Compound	Space group	Theory	Holes' least distance to the next band, among the states near their edge [eV]	Hole mass in the lightest direction [mₑ]	Hole mass in the heaviest direction [mₑ]	Distance from the holes' edge to the other spin's [eV]	Holes' distance to the next band at their edge [eV]
rutile SnO2	P42/mnm	r2SCAN meta-GGA	0.63	1.45	1.95	0.00	0.77